Calculated properties

[DFT (r2SCAN)] a-InGaZnO₄ obtained at a quenching rate of 3 K ps⁻¹, O atom (neighbours Ga at 1.90 Å (which has 4 O), Ga at 1.92 Å (4 O), Zn at 1.98 Å (4 O), In at 2.39 Å (6 O)), quenched structure 8, no defects (remark: not checked against measurements; a learned potential made the glass): initial-state contribution to the O 1s binding energy shift from the average over O atoms in the defect-free film = 0.76 eV